{"compound": "RuRhAl2", "space_group": "P4/mmm", "method": "DFT (PBE)", "c33 [GPa]": 344.6, "c44 [GPa]": 113.2}